## CuAl$_3$As$_2$Se$_2$ (P$\bar{4}$m2)
HSE results
theoretical electronic band gap: 2.03 eV

## Pd$_2$SeS (P4$_2$/mcm)
r2SCAN+rVV10 results
density ρ: 6.71 g/cm^3
E$_{hull}$ (compound itself excluded from the hull): 49 meV atom⁻¹
cohesive energy per atom: 4.05 eV/atom
Fermi-level density of states: 0.14 per eV per atom

## YGaTeO$_6$ (Pc)
r²SCAN results
magnetization M: 0.00 μB/atom

## Sc$_3$Hf$_2$Co$_2$Pd$_4$In$_2$Sb$_3$ (I$\bar{4}$m2)
r2SCAN+rVV10 results
average volume per atom: 19.7 Å3/atom